First-principles data

Formula & Case & Method & Remark & Result \\
\hline
Si substituting for Ru at the RuAl(110)/N-terminated TiN(111) coincidence interface & 1 solute per 1.64 nm², 13:21 surface unit cell match, twist angle 11.3°, TiN strain 1.7% and -1.2% & DFT (r2SCAN) & not checked against measurements; an idealized interface, with no sites tried inside the TiN; the host has moments that may be an artifact; may not be fully relaxed & free-surface segregation energy from a substitutional site in bulk RuAl (negative if bound) (solute on the TiN fracture surface) -1.71 eV \\
Cl-for-Al substitution at the CSL interface of RuAl(110) and 3C-SiC(111) (Si-terminated) & solute coverage 1 atom per 1.64 nm², 13:20 coincidence cell, 16.1° rotation, SiC strained 0.8% and -1.3% & DFT (r2SCAN) & not checked against measurements; an idealized interface, with no sites tried inside the SiC; the host has moments that may be an artifact; includes a transfer of charge that parted faces wouldn't have & free-surface segregation energy from a substitutional site in bulk RuAl (negative if bound) (solute on the SiC fracture surface) -4.58 eV \\